DFT results

crystal & symmetry & method & high-frequency dielectric constant & ionic dielectric constant & n & birefringence Δn & reflectance in the transparent region below the gap & α$_{el}$ [Å³ per formula unit] \\
\hline
monoclinic SrGa$_2$As$_2$ (strontium gallium arsenide) & P2/m & DFT-r2SCAN & 11.6 & 5.85 & 3.40 & 0.134 & 0.298 & 22.7 \\